Computed values

compound  space group  system  functional  remark  result
monoclinic Sr2Pt6Si (strontium platinum silicide)  C2/m  -  DFT (LDA)  -  density of states N(E) averaged over approximately E_F ± 0.2 eV 0.338 states/eV per atom
tetragonal Ir4Ru5Ni intermetallic  P4/mmm  -  BEEF-vdW  -  density of states N(E) averaged over approximately E_F ± 0.2 eV 1.099 states/eV per atom
Co2PtFe4  I4mm  -  hybrid DFT (HSE06)  -  density of states N(E) averaged over approximately E_F ± 0.2 eV 0.291 states/eV per atom; spin polarisation in the vicinity of the Fermi level -30.79 %; maximum spin magnetic moment on a single atom 3.448 μB
orthorhombic Mn2Fe3Pt2Ni intermetallic  Pmm2  at 9 GPa  r2SCAN+rVV10  not the ground state  density of states N(E) averaged over approximately E_F ± 0.2 eV 0.613 states/eV per atom; spin polarisation in the vicinity of the Fermi level -50.28 %; maximum spin magnetic moment on a single atom 3.783 μB
monoclinic Co3Pd2Si5 (cobalt palladium silicide)  C2/m  -  DFT (PBEsol)  -  density of states N(E) averaged over approximately E_F ± 0.2 eV 0.422 states/eV per atom
tetragonal TiZnCd2 intermetallic  P4/mmm  on the lattice of TiZnIn2  DFT (PBEsol)  -  density of states N(E) averaged over approximately E_F ± 0.2 eV 0.942 states/eV per atom; Fermi-surface average of v_F 3.143 10⁵ m/s; maximum spin magnetic moment on a single atom 0.000 μB; Poisson's ratio (Voigt–Reuss–Hill average) 0.322; longitudinal acoustic velocity (polycrystalline average) 3.991 km s⁻¹; S-wave velocity of the polycrystalline material 2.043 km s⁻¹
tetragonal Ga3AsBi2  P4/mmm  -  SCAN  -  density of states N(E) averaged over approximately E_F ± 0.2 eV 0.443 states/eV per atom
orthorhombic CoPd2 intermetallic  Cmcm  -  hybrid DFT (HSE06)  -  density of states N(E) averaged over approximately E_F ± 0.2 eV 0.264 states/eV per atom; spin polarisation in the vicinity of the Fermi level -38.78 %; maximum spin magnetic moment on a single atom 2.571 μB
tetragonal Ta2Si (tantalum silicide)  I4/mcm  +1.6% uniaxial strain along [100], other dimensions held  DFT (r2SCAN)  -  density of states N(E) averaged over approximately E_F ± 0.2 eV 0.501 states/eV per atom; strain energy per atom 4.457 meV per atom; σ_uniaxial (tensile > 0) 5.548 GPa
tetragonal PdCuSn4 intermetallic  P4/mmm  on the lattice of PdAgSn4  DFT (r2SCAN)  -  density of states N(E) averaged over approximately E_F ± 0.2 eV 0.356 states/eV per atom; G_VRH 13.78 GPa; Young's modulus (Voigt–Reuss–Hill average) 38.15 GPa; elastic modulus C11 76.01 GPa; elastic modulus C12 50.71 GPa; elastic modulus C13 41.99 GPa
TiPt4Cu  F-43m  -  r2SCAN-L  -  density of states N(E) averaged over approximately E_F ± 0.2 eV 0.559 states/eV per atom
rhombohedral ordered Cd0.6Zn0.4Se0.6Te0.4  R3m  -  DFT (r2SCAN)  -  density of states N(E) averaged over approximately E_F ± 0.2 eV 0.218 states/eV per atom
W3Si2  P4/mbm  -1% biaxial strain in the (001) plane  optB86b-vdW  doubtful  density of states N(E) averaged over approximately E_F ± 0.2 eV 0.501 states/eV per atom
tetragonal Ga2AuRh2MnTi2  P-4m2  -  DFT (r2SCAN)  -  density of states N(E) averaged over approximately E_F ± 0.2 eV 0.397 states/eV per atom; G_VRH 65.44 GPa; Young's modulus (Voigt–Reuss–Hill average) 176.7 GPa; elastic modulus C11 295.2 GPa; elastic modulus C12 119.1 GPa; elastic modulus C13 178.7 GPa
cubic RuPtCuAl intermetallic  F-43m  -  DFT (r2SCAN)  doubtful: the average over energy may be far from the value at the Fermi level itself, and can even change the other way  density of states N(E) averaged over approximately E_F ± 0.2 eV 0.830 states/eV per atom
rhombohedral Ca2Ni6GaC (calcium nickel gallium carbide)  R-3m  -  BLYP  -  density of states N(E) averaged over approximately E_F ± 0.2 eV 0.340 states/eV per atom
tetragonal YAg2In2 intermetallic  I4/mmm  -  hybrid DFT (HSE06)  -  density of states N(E) averaged over approximately E_F ± 0.2 eV 0.419 states/eV per atom; elastic modulus C11 63.35 GPa; elastic modulus C12 87.41 GPa; elastic modulus C13 61.39 GPa; elastic modulus C33 102.1 GPa; elastic modulus C44 23.13 GPa
Zn2InSn2  I4/mmm  -  DFT (LDA)  -  density of states N(E) averaged over approximately E_F ± 0.2 eV 0.380 states/eV per atom
tetragonal PtB (platinum boride)  I4/mmm  -  rSCAN  -  density of states N(E) averaged over approximately E_F ± 0.2 eV 0.093 states/eV per atom
orthorhombic MnCoSb3 (manganese cobalt antimonide)  Cmmm  -  rev-vdW-DF2  -  density of states N(E) averaged over approximately E_F ± 0.2 eV 0.663 states/eV per atom; spin polarisation in the vicinity of the Fermi level -35.32 %; maximum spin magnetic moment on a single atom 3.332 μB
hexagonal Mo2PtSe2Te4  P-6m2  -  r2SCAN+rVV10  -  density of states N(E) averaged over approximately E_F ± 0.2 eV 0.357 states/eV per atom
monoclinic RbIr3O6 (rubidium iridium oxide)  C2/m  -  DFT (LDA)  -  density of states N(E) averaged over approximately E_F ± 0.2 eV 0.725 states/eV per atom
monoclinic TlFeSe2 (thallium iron selenide)  C2/m  -  hybrid DFT (HSE06)  not the ground state; doubtful: it relaxed to a cell whose proportions differ from the given one's by over 8%  density of states N(E) averaged over approximately E_F ± 0.2 eV 0.160 states/eV per atom
MgCuSb  P63/mmc  -  WC+SOC  -  density of states N(E) averaged over approximately E_F ± 0.2 eV 0.162 states/eV per atom
monoclinic Ti2TaW6 intermetallic  C2/m  -  vdW-DF-cx  -  density of states N(E) averaged over approximately E_F ± 0.2 eV 0.831 states/eV per atom
orthorhombic Gd3Si7 (gadolinium silicide)  Cmmm  -  DFT (r2SCAN)  -  density of states N(E) averaged over approximately E_F ± 0.2 eV 0.259 states/eV per atom; spin polarisation in the vicinity of the Fermi level -16.95 %; maximum spin magnetic moment on a single atom 7.098 μB
cubic RuPt intermetallic  Pm-3m  -  hybrid DFT (HSE06)  -  density of states N(E) averaged over approximately E_F ± 0.2 eV 0.785 states/eV per atom; Fermi-surface average of v_F 6.835 10⁵ m/s
cubic TaTi2 intermetallic  Fd-3m  -  rMS-RPBEl  -  density of states N(E) averaged over approximately E_F ± 0.2 eV 1.498 states/eV per atom; spin polarisation in the vicinity of the Fermi level -5.51 %; maximum spin magnetic moment on a single atom 0.703 μB
Sr2Au3AlGe4  P-4m2  +1.6% uniaxial strain along [001]  DFT (r2SCAN)  -  density of states N(E) averaged over approximately E_F ± 0.2 eV 0.283 states/eV per atom
Ga3AlN2Sb2  Pm  -  DFT (LDA)  -  density of states N(E) averaged over approximately E_F ± 0.2 eV 0.162 states/eV per atom
HfPtCuIn  F-43m  -  DFT (r2SCAN)  -  density of states N(E) averaged over approximately E_F ± 0.2 eV 0.336 states/eV per atom; Fermi-surface average of v_F 4.972 10⁵ m/s; G_VRH 41.42 GPa; Young's modulus (Voigt–Reuss–Hill average) 114.7 GPa; elastic modulus C11 184.7 GPa; elastic modulus C12 155.3 GPa
NbSnAs  P4/nmm  on the lattice of NbGeAs  DFT (r2SCAN)  -  density of states N(E) averaged over approximately E_F ± 0.2 eV 0.269 states/eV per atom